Simulation summary

When LuPdGe (lutetium palladium germanide) in Imm2 (r2SCAN structure, axes a < c < b) is calculated with HSE06 + Boltzmann transport with a constant mean free path (remark: the same calculation in r2SCAN missed its lab check; so anisotropic that a polycrystal's value can lie far from the mean), the ordinary weak-field Hall coefficient at 295 K (negative if electron-like) (field along a) is 0.461 ×10⁻¹⁰ m³/C, the ordinary weak-field Hall coefficient at 295 K (negative if electron-like) (field along b) is 6.85 ×10⁻¹⁰ m³/C, the ordinary weak-field Hall coefficient at 295 K (negative if electron-like) (field along c) is 3.33 ×10⁻¹⁰ m³/C and the ordinary weak-field Hall coefficient at 295 K (negative if electron-like) (averaged over directions) is 3.55 ×10⁻¹⁰ m³/C.